DFT results

triclinic Cd₅Zn₂STe₆ (space group P1, #1), substitutional bismuth impurity at the tellurium site (BiTe) (site 6 of 6), 1 of 12 replaced
functional: DFT (LDA)
remark: doubtful
total spin moment m_s of the cell: 0.000 Bohr magnetons
highest spin moment of any atom: 0.000 Bohr magnetons

antifluorite Li₂O, substitutional nickel impurity at the lithium site (NiLi), 1 of 32 replaced
functional: TASK
total spin moment m_s of the cell: 1 Bohr magnetons
highest spin moment of any atom: 0.996 Bohr magnetons